OH on Te's site in free-standing monolayer GaTe by HSE06 (remark: such values missed their lab check) → (+/0) thermodynamic transition level above the valence band edge 1.10 eV, (+/0) thermodynamic transition level below the conduction band edge 1.07 eV, (+1/0) transition level referenced to vacuum -4.63 eV, (0/-) thermodynamic transition level above the valence band edge 1.40 eV, (0/-) thermodynamic transition level below the conduction band edge 0.77 eV, (0/-1) transition level referenced to vacuum -4.32 eV
indium monophosphide, (P_In–Be_In) defect complex, charge +1, Cs symmetry, local vibrational mode: the 12th highest of 14 found about its light atoms, in a phonon gap by r2SCAN (remark: further local modes may be missing; the cell may be too small) → fraction of the mode's kinetic energy on a P atom 2.22 Å from the defect's Be atom (smaller fraction of 2 such atoms) 0.02, angle between ⟨111⟩ and the displacement of the defect Be atom 17 deg
hexagonal zirconium (P63/mmc), Ru replacing Zr at the I2 fault, (0001) plane, by r2SCAN (remark: not checked against measurements; a lower structure may be missing) → segregation energy at the site closest to the fault plane (negative = bound) -0.001 eV, ΔE_seg (most favorable site near the fault, negative = segregation favored) -0.211 eV
cubic gold dialuminide (Fm-3m), Mo dissolved, rich limits set by the pure elements or spontaneous vacancies, ignoring other compounds by r2SCAN (remark: this method missed its lab check; may not be converged with the cell's size; this route is in doubt) → equilibrium activation energy Q for diffusion via Al vacancies in the Au-rich limit, measured from its lowest-energy site 2.18 eV, equilibrium activation energy for diffusion by the Al vacancy mechanism, relative to its most stable site (Al-rich limit) 3.75 eV
bare SrO-terminated tetragonal SrTiO3(001) after adsorption of 2.5 HCl per nm², removal of one surface atom as H2O(g), 1.21 nm² cell by RPBE//r²SCAN+rVV10 (remark: not checked against measurements; an upper bound) → minimum removal energy over the sites sampled, any ligands coming from the surface 0.70 eV
fully passivated Si(100)-2×1 with one NH2 on each dimer atom along one side of the row and one H on each along the other, band of the Si-N stretch of NH2 bonded to Si (3 modes per cell) at the reacting site before the step N-H* + SiMe3(NMe2) → N-SiMe3* + HNMe2, 1.2 nm² cell by PBEsol (remark: not checked against measurements; rough, from few k-points) → infrared intensity per cell, sum of the two in-plane polarizations 94 km/mol
regular O atom near the interface of SiO2 on Si0.75Ge0.25(001) strained to Si, 0.2 Å into the Si0.75Ge0.25 from interface 2, total charge +1, reaction: H in a bond of the channel → H on the interface's O by r2SCAN (remark: one path at one site in one model; more than one step, with one saddle converged; only H's modes are counted; not checked against measurements) → zero-point vibrational energy (ZPVE) correction to the forward barrier height, with H -0.109 eV, zero-point vibrational energy (ZPVE) correction to the forward barrier height, deuterium case -0.077 eV, zero-point contribution to the barrier of the back reaction with hydrogen -0.215 eV, zero-point energy correction to the reverse barrier for deuterium -0.152 eV, ΔZPE of reaction for H 0.105 eV, ΔZPE of reaction for D 0.075 eV
diffusion of the interstitial C along the (211) twin boundary in C11b WSi2 by RPBE (remark: not checked against measurements; some host atoms leave their sites in the lowest form) → E_segr vs the same defect in bulk WSi2 (<0 = bound) -2.32 eV
amorphous oxide of In and Ga in the atomic ratio 3:1, O atom (bonded to 4 In; to 3 In without the defect; 3.99 Å from the defect) at interstitial H (charge -1; as a hydroxyl; nearest metals In at 2.5 Å, In at 2.6 Å, In at 2.8 Å, In at 3.0 Å and In at 3.3 Å) by HSE06 on r²SCAN geometries (remark: such values missed their lab check; a learned potential made the glass; it may ionize in a larger cell; metals trap two of the electrons, and in HSE06 such forms are almost never as stable as charge +1) → nuclear quadrupole coupling constant C_Q of ¹⁷O -2.58 MHz
cubic scandium(III) oxide, Ta_i center by r2SCAN → Bader charge of the Ta atom in charge state -1 0.81 e
diffusion of the interstitial N along the coincidence interface of Al3Sc(111) with Si-terminated 3C-SiC(111), matched at 4:13 surface cells, rotated by 13.9°, SiC strained by 4.1% and 4.1% by PBEsol (remark: the same calculation in r2SCAN missed its lab check; an idealized interface) → Em along [10-1] 2.10 eV, Em along [-12-1] 2.10 eV, lowest-direction migration energy relative to bulk 1.00 eV, migration barrier in the easiest direction minus the bulk's, plus the segregation energy -0.44 eV
reaction RhCl(CO)2* → Rh(CO)2* + Cl* on Si-terminated MnP-type RhSi(011) (axes b < a < c) precovered with 12.6 Si per nm², 1.58 nm² cell by harmonic transition-state theory on RPBE//rev-vdW-DF2 (remark: the saddle has no imaginary mode on a rigid slab; the search may have missed a lower arrangement of the layer; the saddle is mainly another motion than the bond's breaking; may be too fast, as any rise to the separated fragments isn't counted) → log10 γ at 300 °C, γ = reaction probability per gas-surface collision 0.0
amorphous oxide with a metal composition of In:Ga:Zn = 10:1:1, In atom (bonded to 5 O; 2.97 Å from the defect) at an O vacancy (charge +2; the missing O was bonded to 4 In; nearest metals In at 2.1 Å, In at 2.2 Å, In at 2.5 Å, In at 2.7 Å and In at 3.0 Å) by r2SCAN (remark: not checked against measurements; a learned potential made the glass; includes a lasting rearrangement of the glass; without the cell's charged background, about 0.2 eV higher per unit of positive charge; with the core hole its sign may differ) → initial-state ΔBE(In 1s) vs. the In mean in the defect-free film 0.62 eV, defect-induced initial-state shift in the In 1s binding energy of the same atom 0.27 eV
4H-carborundum (P63mc), (Ti_Si–Be_Si) defect complex, 4H polytype, charge -1, spin 1/2, on the hexagonal site of Si and the quasi-cubic site of Si, about C1 symmetry by r²SCAN on HSE06 geometries → integrated spin density summed over all Be sites 0.05 electrons, integrated spin density summed over all C sites 0.90 electrons, integrated spin density summed over all Si sites 0.04 electrons, integrated spin density summed over all Ti sites 0.02 electrons
amorphous In-Ga oxide (In:Ga = 1:2), Ga atom (neighbours O at 1.87, 1.88, 1.92, 1.96 and 2.13 Å; nearest metal In at 3.08 Å), defect-free, quenched sample 3 by LAK ΔSCF on r²SCAN geometries (remark: not checked against measurements; a learned potential made the glass) → EB(Ga 2p) − ⟨EB(Ga 2p, defect-free film)⟩ -0.43 eV
Cr/Pd(111) (single adatom, B step, triangular microfacet) by transition-state theory on RPBE with PBEsol's prefactor (remark: the same calculation in r2SCAN+rVV10 missed its lab check on barriers; the adatom is metastable, as it's lower once it enters or rearranges the surface; the slab's magnetism may be an artefact; only a scale, as the barrier is under 3 kT) → adatom jump rate per path on the terrace at 25 °C 2.1e+11 s⁻¹, adatom jump rate per path on the terrace at 100 °C 3.4e+11 s⁻¹, adatom jump rate per path on the terrace at 250 °C 5.8e+11 s⁻¹, adatom jump rate per path on the terrace at 400 °C 7.9e+11 s⁻¹
In_3 cluster on monolayer MoTe2, lowest heaped or upright form by r²SCAN+rVV10 → closest In···In contact within the cluster 2.99 Å, closest contact with a surface Te atom 3.18 Å, total Bader charge of the cluster 0.44 e, net Hirshfeld spin moment of the cluster 2.0 Bohr magnetons, energy to detach the cluster from the support with its shape held frozen (positive if bound) 1.15 eV
hexagonal lanthanum(III) oxide (P-3m1), Co_La center, charge +3, spin 5/2, about Cs symmetry, nucleus: O with 1 Co at 1.80 Å and 3 La at 2.59 to 2.75 Å, 1.8 Å from the atom with the most spin, mean of 2 alike by DD-PBE0 on HSE06 geometries (remark: a lower, rearranged state exists) → a_iso(¹⁷O) -13.6 MHz, ¹⁷O anisotropic hfi parameter (A∥ − a)/2 2.33 MHz, ¹⁷O quadrupole coupling constant 2.09 MHz, net unpaired spin inside the atomic Voronoi polyhedron 0.441 electrons
cubic trinickel silicide (Pm-3m), vacancy-mediated migration of Ge, starting from Ge on Ni's site and a vacancy of Ni, whose lowest pair has Ge moved to Si's site by r2SCAN → Bader atomic charge of germanium in the transition-state configuration 0.16 e, transition-state germanium magnetic moment 0 Bohr magnetons, saddle-point relaxation volume 2.8 Å^3, minimum Ge-Ni distance at the transition state 2.37 Å, minimum Ge-Si distance at the transition state 2.64 Å
step Al(C2H5)2* → Al(C2H5)* + C2H5* on the (001) surface of η2-CuAl (b < c < a) with Al/Cu termination by rev-vdW-DF2 (remark: this method missed its lab check) → energy barrier for the surface reaction from the adsorbed initial state 0.32 eV
amorphous Al2O3 film on amorphous In3GaZn2O8, O atom (bonded to 3 Al at 1.77 to 1.81 Å; 2.7 Å from the defect's centre; 1.1 Å into the amorphous Al2O3 from the interface) at an O vacancy (charge +2; 1.1 Å into the amorphous In3GaZn2O8 from the interface) in a stack by r²SCAN ΔSCF on HSE06 geometries (remark: atoms' shifts narrowly missed their lab check; one small model of the interface; includes a wider rearrangement of the stack) → ΔEB(O 1s) relative to the same atom in the defect-free system 0.85 eV
Al–Ti co-doped polar o-phase Hf0.5Zr0.5O2 (Pca2_1) with Al on 6.25% and Ti on 3.12% of cation sites, compensated by vacancies on 1.56% of O sites, stress-free, one quasi-random Zr15Hf14Al2TiO63 cell, lowest unconstrained path found for polarization reversal in 32 formula units by r2SCAN (remark: not checked against measurements) → polarization switching barrier 21.9 meV per formula unit
threefold-coordinated Si with back bonds to one Ge, one O and one Si near the interface of HfO2/SiO2 on Si-strained Si0.75Ge0.25(001), 0.6 Å into the Si0.75Ge0.25 from interface 1, the upper (001) face of Si0.75Ge0.25 against SiO2, total charge 0, reaction: Si• + H2 → Si-H + H by LC-ωPBE (remark: one path at one site in one model; the same calculation in HSE06 missed its lab check) → total-energy change from separated reactants to separated products 0.88 eV
reaction SiH2I2* → SiH2I* + I* on Si-terminated IrSi(011) (axes b < a < c) precovered with 4.4 PF3 per nm², 1.57 nm² cell by r²SCAN+rVV10//rev-vdW-DF2 (remark: the same calculation in rev-vdW-DF2 missed its lab check on clean surfaces' barriers; an adsorbed state may be short-lived) → reverse barrier height, Eb,rev, from products at infinite separation on the surface 1.65 eV